Within r2SCAN+rVV10, H2 adsorbed on amorphous Ta$_{2}$O$_{5}$ with 4.7 OH per nm², carrying the product of O-H* + MoO$_{2}$Cl$_{2}$ → O-MoO$_{2}$Cl* + HCl (slab cell with a surface area of 1.27 nm²) (remark: not checked against measurements; one patch of a glass that a learned potential made; the precursor's own reaction is doubtful; the reference surface relaxed to a lower form; the slab has a lower form) is found to have a ΔE$_{ads}$ for the molecularly adsorbed state (negative = stable) of -0.09 eV. Within r2SCAN with HSE06 band edges + a polaron self-interaction correction, B on the Si site in alpha-trisilicon tetranitride (Wyckoff 6c, CN = 4 (N), d$_{avg}$ = 1.73 Å, growth conditions minimizing the formation energy, with μ_B − μ_B(element) = -1.72 eV and μ_Si − μ_Si(element) = -1.6 eV) (remark: not checked against measurements) is found to have a charge-state 0 formation energy (E$_{F}$ at the VB maximum) of 3.04 eV. Within r2SCAN+rVV10, HfO$_{2}$ (polar orthorhombic, Pca2_1) with Ce on 6.25% of cation sites, dopants filling adjacent cation planes in turn, the planes perpendicular to the orthorhombic c axis of the polar phase (relaxed lattice, Hf$_{30}$Ce$_{2}$O$_{64}$ simulation cell) is found to have a mean static dielectric constant at fixed strain of 22.2, a κ along the long axis a (static, fixed strain) of 19.7, a strain-clamped static dielectric constant ε$_{bb}$ of 23.8 and an ε$_{c}$ at fixed strain (static, polar axis) of 23.1. Within r2SCAN meta-GGA, a free-standing 0.89 nm thick (111) film of cubic iridium (space group Fm-3m, no. 225) (4 atomic layers thick, [10-1] transport at 300 K, states projected onto atom-centered spheres) is found to have a relative contribution of atomic layer 1 from the top to the ballistic conductance of 27.4 % and a relative contribution of atomic layer 2 from the top to the ballistic conductance of 22.6 %. A Si atom (bonded to 3 O at 1.61 to 1.65 Å and 1 Si at 2.45 Å; 1.2 Å from the defect's centre; 5.4 Å into the amorphous SiO2 from the interface) at an O vacancy (charge 0; 5.6 Å into the amorphous SiO2 from the interface) in a stack of SiO$_{2}$ layer on the (111) surface of silicon was studied in PBEsol ΔSCF on HSE06 geometries (remark: atoms' shifts narrowly missed their lab check; one small model of the interface; the frozen core made Si's shifts 12% too large in test molecules; includes this model's interface dipole), where its binding-energy shift of the Si 2p photoemission line from its mean position in the defect-free Si interior equals 3.14 eV, its Si 2p core-level shift in the initial-state approximation, relative to the average for atoms inside the silicon in the absence of the defect equals 1.28 eV and its ΔBE(Si 2p), final-state term, w.r.t. mean line inside defect-free Si equals 1.86 eV. the gas-phase electron-impact dissociative ionization e + SnH$_{2}$(CF$_{3}$) → SnH(CF$_{3}$)⁺ + H + 2e was studied in r2SCAN-D4//ωB97X-D3(BJ) (remark: not checked against measurements), where its E$_{th}$ (thermochemical, 0 K) equals 10.79 eV. Within transition-state theory on r2SCAN+rVV10, the reaction MoF6 → MoF5* + F* at a full inhibitor layer of acetylacetone (enol) (bound by Hacac → C5H7O2* + ½ H2; 3.4 per nm²), less one molecule per cell, on clean (100)-oriented TiN surface (10 Pa gas pressure, 1.78 nm² cell) (remark: not checked against measurements; its electronic state is in doubt; other bonds change too; with estimated vibrations) is found to have an E$_{a}$(from adsorbed state, 400 °C) in the Arrhenius rate law of 0.44 eV, a log10 of the pre-exponential factor for the reaction from the adsorbed state in s⁻¹ at 400 °C of 13.2, a log10 of the surface reaction rate constant relative to the adsorbed state, k in s⁻¹, T = 400 °C of 9.9, a log10(k_−1/s⁻¹) for the reverse step at 400 °C of 9.2 and a log₁₀ of the forward reaction rate per surface site (s⁻¹) at 400 °C, back reaction ignored of 4.1. a pair of neutral Mn and Pb atoms in vacuum (lowest state found, referenced to the free atoms) was studied in scalar-relativistic LDA (remark: not checked against measurements), where its interatomic potential at 0.35 Å equals 7408.0 eV, its interatomic potential at 0.4 Å equals 5052.1 eV, its interatomic potential at 0.45 Å equals 3570.5 eV, its interatomic potential at 0.5 Å equals 2589.6 eV, its interatomic potential at 0.6 Å equals 1403.1 eV and its interatomic potential at 0.7 Å equals 786.4 eV. An O atom (bonded to 3 Zn; 2.01 Å from the defect) at interstitial H (charge +1; as a hydroxyl; nearest metals Ga at 2.4 Å, Ga at 2.5 Å, Zn at 2.8 Å, Zn at 2.9 Å and Zn at 3.3 Å) in amorphous GaZnO_x (Ga/Zn = 2/1) was studied in HSE06 on r2SCAN geometries (remark: such values missed their lab check; a learned potential made the glass; includes a lasting rearrangement of the glass; the sign means little, as η is near 1), where its electric quadrupole coupling constant C_Q of the O-17 nucleus equals 2.66 MHz. gaseous AgMe was studied in PBE0-D3(BJ), where its molecular dipole moment equals 2.05 D, its HOMO energy, E$_{HOMO}$ equals -6.26 eV, its calculated frontier orbital energy gap equals 4.38 eV, its ZPE equals 91.1 kJ mol⁻¹, its S°(298 K) equals 254 J/(mol K) and its strongest infrared absorption peak, harmonic wavenumber equals 682 1/cm. An In atom (bonded to 6 O; 3.93 Å from the defect) at an O vacancy (charge 0; the missing O was bonded to 2 In and 2 Zn; nearest metals Zn at 1.6 Å, In at 1.9 Å, In at 2.2 Å, Zn at 2.4 Å and In at 3.5 Å) in amorphous In-Ga-Zn oxide (In:Ga:Zn = 2:1:1) was studied in LAK on r2SCAN geometries (remark: such values missed their lab check, which had only other elements; a learned potential made the glass), where its ¹¹⁵In quadrupole coupling C_Q (eQV_zz/h) equals 169 MHz. a pair of neutral N and Mo atoms in vacuum (lowest state found, classical two-body scattering using the repulsive portion of V(R), COM collision energy) was studied in scalar-relativistic r2SCAN (remark: not checked against measurements), where its σ$_{m}$ at 100 eV equals 2.44 Å², its σ$_{m}$ at 300 eV equals 1.52 Å², its σ$_{m}$ at 1000 eV equals 0.741 Å² and its σ$_{m}$ at 3000 eV equals 0.329 Å². Within harmonic transition-state theory on r2SCAN+rVV10//rev-vdW-DF2, SiI$_{3}$* -> SiI$_{2}$* + I* on IrSi(011) with Si termination, in the b < a < c setting (remark: the same calculation in rev-vdW-DF2 missed its lab check on barriers; the saddle has no imaginary mode on a rigid slab) is found to have a 200 °C forward rate constant, log10(k/s⁻¹) of 12.2, a 300 °C forward rate constant, log10(k/s⁻¹) of 12.2, a 400 °C forward rate constant, log10(k/s⁻¹) of 12.2 and a log10 of the backward rate constant in site⁻¹ s⁻¹ at 300 °C and unit coverages of 5.0. Fe on the Zn site in rhombohedral IGZO (space group R3m, no. 160) (ordered structure, charge state +1, 5 unpaired electrons, phonon-carrier scattering neglected, defect concentration 1×10²⁰ cm⁻³, T = 300 K, RTA) was studied in HSE06 (partly with r2SCAN force constants) + T-matrix and Boltzmann transport (remark: the same calculation in r2SCAN missed its lab check on dopants that give free carriers; the defect's scattering is probably a little low; leaves out scattering by the defect's spin or reorientation; the real, disordered material conducts heat much less well), where its phonon frequency f_50 at 50% of the accumulated κ$_{ph}$ equals 1.8 THz and its phonon mean free path (MFP) at which cumulative κ reaches 50% of the total equals 180 nm. Within B3LYP-D4/C-PCM with 12 explicit outer waters, aqueous [VF6]³⁻ (octahedral, triplet) is found to have a mean V–F bond distance of 1.964 Å, a number of solute–outer water hydrogen bonds with the solute as donor of 0.00 and a number of H-bonds accepted by the solute from the outer waters of 10. splitting of chemisorbed CH$_{2}$CH into adsorbed CH$_{2}$C and a hydrogen adatom on Si-terminated CoSi$_{2}$(111) was studied in harmonic transition-state theory on optB88-vdW//rev-vdW-DF2 (remark: the same calculation in rev-vdW-DF2 missed its lab check on barriers), where its 200 °C forward rate constant, log10(k/s⁻¹) equals 2.7, its 300 °C forward rate constant, log10(k/s⁻¹) equals 4.7, its 400 °C forward rate constant, log10(k/s⁻¹) equals 6.1 and its log10 of the backward rate constant in site⁻¹ s⁻¹ at 300 °C and unit coverages equals 8.4. *CH$_{4}$ → *CH$_{3}$ + *H on Ru(0001) predosed with iodine to 5.9 atoms nm⁻² (lateral cell area: 1.02 nm²) was studied in harmonic transition-state theory on RPBE//rev-vdW-DF2, where its log10 of the backward rate constant in site⁻¹ s⁻¹ at 300 °C and unit coverages equals 9.6 and its log10(s$_{r}$) at 300 °C, with s$_{r}$ the reactive sticking coefficient without blocking by the layer equals -13.0. MoCl$_{3}$ adsorbed on the Si-terminated (10-11) surface of hexagonal MoSi$_{2}$ was studied in RPBE//rev-vdW-DF2 (remark: the same calculation in rev-vdW-DF2 missed its lab check; the surface itself rearranges; some starts fell apart, so it may be short-lived), where its adsorbate binding energy (negative = attractive) equals -2.06 eV and its formation energy w.r.t. Mo(s) + HCl(g) + H$_{2}$(g) equals -1.49 eV. The ligand transfer F* + AlCl(CH3)2 → Cl* + AlF(CH3)2, which hands Cl to a top Ga atom (originally bonded to 3 F and 2 O; already with 2 Cl in place of as many F) on fluorinated β-Ga$_{2}$O$_{3}$(010) with 11.6×10¹⁴ F/cm² (A = 1.37 nm² per surface cell) was studied in HSE06-D3(BJ)//r2SCAN+rVV10 (remark: not checked against measurements; other bonds change too; the surface is metastable, as it has a lower form), where its reaction energy before product desorption, relative to the separated reactants equals -1.70 eV. the gas-phase dissociative ionization e⁻ + BMe(NEtMe) → B(NEtMe) + CH3⁺ + 2 e⁻ was studied in ωB97M-V//ωB97X-D3(BJ) (remark: not checked against measurements), where its E$_{th}$ (thermochemical, 0 K) equals 12.56 eV. Si on Zr's site next to interstitial F in monoclinic ZrO2 (space group P21/c) (charge -1, atom: O with 1 Si at 1.60 Å and 2 Zr at 2.14 to 2.23 Å, 1.6 Å from the defect) was studied in PBEsol ΔSCF on r2SCAN geometries (remark: such values missed their lab check), where its O 1s BE shift referenced to the same crystallographic site in the pristine host equals 1.25 eV and its O 1s core-level binding energy shift relative to the average over O sites in the perfect crystal equals 1.02 eV. Within transition-state theory on optB88-vdW//r2SCAN+rVV10, the reaction [C2H5O]* + Hf(NMe2)4 → NMe2* + [C2H5O]Hf(NMe2)3 (Hf(NMe2)4 = tetrakis(dimethylamido)hafnium) at a full inhibitor layer of ethanol (bound by EtOH + OH* → C2H5O* + H2O; 5.6 per nm²) on Cu$_{2}$O(100) with bridging OH at an areal density of 5.6/nm², standing in for copper's native oxide (10 Pa gas pressure, 1.43 nm² cell) (remark: not checked against measurements; a higher saddle may lie on the way; from a constrained structure, not a true saddle; with estimated vibrations) is found to have an E$_{a}$(from adsorbed state, 250 °C) in the Arrhenius rate law of 2.21 eV, a log10 of the surface reaction rate constant relative to the adsorbed state, k in s⁻¹, T = 250 °C of -11.4 and a log10 of the reactive sticking coefficient at 250 °C of -24.0. The reaction O-H* + Hf(NMe2)4 → O-Hf(NMe2)3* + HNMe2 (Hf(NMe2)4 = tetrakis(dimethylamido)hafnium) on hydroxylated wurtzite ZnO(0001), with 5.6 bridging OH per nm² (1.08 nm² cell) was studied in r2SCAN+rVV10 (remark: not checked against measurements; the polar slab has an unscreened field), where its E(adsorbed products) − E(separated reactants) equals -3.69 eV, its overall reaction energy, separated reactants to separated products equals -2.77 eV, its overall reaction energy, separated reactants to separated products (annealed surface) equals -3.51 eV and its desorption energy of the gaseous by-product equals 0.93 eV. Within ωB97M-V without VV10//ωB97X-D3(BJ), gaseous Ag(PF3) (name: (trifluorophosphine)silver) (remark: not checked against measurements) is found to have a static electronic polarizability (α$_{xx}$ + α$_{yy}$ + α$_{zz}$)/3 of 13.6 Å^3.